According to optB86b-vdW, a neutral Sn vacancy defect (Vac_Sn) (site 5 of 5) in monoclinic Mg3O8Sn5 (space group Pm, monoclinic) (32 atoms per supercell, pure elements as reference) (remark: doubtful: it includes the strain energy of another functional's geometry) has a defect formation enthalpy ΔHf of 2.17 eV. According to DFT-LDA, a neutral N vacancy defect (Vac_N) (site 4 of 5) in monoclinic C3N5Zr8 (space group Cm, monoclinic) (48 atoms per supercell, pure elements as reference) (remark: doubtful: it includes the strain energy of another functional's geometry) has a defect formation enthalpy ΔHf of 3.58 eV. At the r2SCAN+D3(BJ)-ATM level, a neutral Se antisite on the Sn site (Se_Sn) (site 2 of 4) in trigonal GeS4Se6Sn4 (space group P3m1, trigonal) (45 atoms per supercell, pure elements as reference) shows a defect formation enthalpy ΔHf of 1.84 eV. At the DFT (PBEsol) level, a neutral Sc vacancy defect (Vac_Sc) in cubic In2OSc6 (space group Fm-3m, cubic) (36 atoms per supercell, pure elements as reference) shows a defect formation enthalpy ΔHf of 1.45 eV. According to DFT (PBEsol), a neutral Bi vacancy defect (Vac_Bi) (4-fold site) in orthorhombic Bi2OS2 (space group Cmc2_1, orthorhombic) (30 atoms per supercell, pure elements as reference) has a defect formation enthalpy ΔHf of 3.55 eV. According to MACE-MPA-0 (machine-learned potential), a neutral S-on-Se antisite (site 5 of 5) in CdZn5SSe5 (space group Cm) (36-atom cell, from the pure elements) has a defect formation enthalpy ΔHf of -0.05 eV. According to DFT (PBEsol), a neutral Zn vacancy in ZrZn3 (space group Pm-3m) (32-atom cell, Zr-rich) has a defect formation enthalpy ΔHf of 1.40 eV. According to SCAN+rVV10, a neutral Al antisite on the Ga site (Al_Ga) in orthorhombic AlAs6Ga2In3 (space group Pmm2, orthorhombic) (24 atoms per supercell, pure elements as reference) (remark: doubtful: it includes the strain energy of another functional's geometry) has a defect formation enthalpy ΔHf of -0.49 eV. At the PET-OMAD-S (machine-learned potential) level, a neutral Cu-on-Ga antisite in Sc4Pd2CuGa (space group R-3m) (32-atom cell, from the pure elements) shows a defect formation enthalpy ΔHf of 0.69 eV. According to r2SCAN meta-GGA, a neutral Sb interstitial in In3AlP2Sb2 (space group Fmm2) (32-atom cell, from the pure elements) has a defect formation enthalpy ΔHf of 3.10 eV. At the HSE06 hybrid DFT level, a neutral Pt vacancy defect (Vac_Pt) (5-fold site) in tetragonal CaPt2SiZn (space group P4/nmm, tetragonal) (30 atoms per supercell, pure elements as reference) (remark: doubtful: it includes the strain energy of another functional's geometry) shows a defect formation enthalpy ΔHf of 2.48 eV. At the PET-OMAD-S (machine-learned potential) level, a neutral Ir vacancy defect (Vac_Ir) in tetragonal IrPt4Sc5 (space group P4/mmm, tetragonal) (40 atoms per supercell, pure elements as reference) shows a defect formation enthalpy ΔHf of 2.10 eV. At the r2SCAN meta-GGA level, neutral Li at an interstitial site (Li_i) in trigonal Cd2Hg3Se6Zn (space group P3m1, trigonal) (36 atoms per supercell, pure elements as reference) (remark: doubtful) shows a defect formation enthalpy ΔHf of -0.70 eV. At the DFT (PBEsol) level, a neutral N interstitial in TiWAl6 (space group C2/m) (24-atom cell, from the pure elements) shows a defect formation enthalpy ΔHf of -0.12 eV. At the r2SCAN meta-GGA level, a neutral Sc vacancy defect (Vac_Sc) (site 5 of 5) in tetragonal Al3GaSc12 (space group P4/mmm, tetragonal) (32 atoms per supercell, pure elements as reference) shows a defect formation enthalpy ΔHf of 1.54 eV. According to r2SCAN+SOC, a neutral Mo vacancy defect (Vac_Mo) in tetragonal HfMoRhZr (space group P4mm, tetragonal) (32 atoms per supercell, pure elements as reference) (remark: doubtful: it includes the strain energy of another functional's geometry) has a defect formation enthalpy ΔHf of 1.99 eV. According to r2SCAN meta-GGA, a neutral Pt vacancy defect (Vac_Pt) in monoclinic O4PdPtRb2 (space group Pm, monoclinic) (32 atoms per supercell, pure elements as reference) has a defect formation enthalpy ΔHf of 3.72 eV. At the DFT-LDA level, a neutral Si vacancy defect (Vac_Si) in monoclinic K3SiTe3 (space group C2/m, monoclinic) (28 atoms per supercell, pure elements as reference) shows a defect formation enthalpy ΔHf of 2.80 eV. At the mBEEF level, a neutral vanadium vacancy defect (Va_V) in hexagonal N5Nb3V2 (space group P-6m2, hexagonal) (40 atoms per supercell, pure elements as reference) (remark: doubtful: it includes the strain energy of another functional's geometry) shows a defect formation enthalpy ΔHf of 3.93 eV. According to r2SCAN meta-GGA, a neutral Ba vacancy defect (Vac_Ba) in monoclinic Ba2P2Sc (space group C2/c, monoclinic) (30 atoms per supercell, pure elements as reference) has a defect formation enthalpy ΔHf of 1.12 eV. According to r2SCAN+SOC, a neutral Sn vacancy defect (Vac_Sn) (next to 3 Au and 1 Cu) in triclinic Au4CuInSn6 (space group P1, triclinic) (24 atoms per supercell, pure elements as reference) (remark: doubtful: it includes the strain energy of another functional's geometry) has a defect formation enthalpy ΔHf of 0.32 eV. At the MACE-MPA-0 (machine-learned potential) level, a neutral O interstitial in MgPd14In (space group P4/mmm) (32-atom cell, from the pure elements) shows a defect formation enthalpy ΔHf of 0.56 eV. According to PET-OMat-S (machine-learned potential), a neutral Xe interstitial in Mg2TiGa (space group P4/mmm) (32-atom cell, from the pure elements) has a defect formation enthalpy ΔHf of 7.51 eV. According to r2SCAN+D4, a neutral Zn vacancy defect (Vac_Zn) (site 3 of 3) in orthorhombic Cd4Te7Zn3 (space group Imm2, orthorhombic) (28 atoms per supercell, pure elements as reference) (remark: doubtful: it includes the strain energy of another functional's geometry) has a defect formation enthalpy ΔHf of 2.79 eV.